[DFT (r2SCAN)] Ga3WN5 in P2_1, No. 4: formation energy per atom = -0.48 eV/atom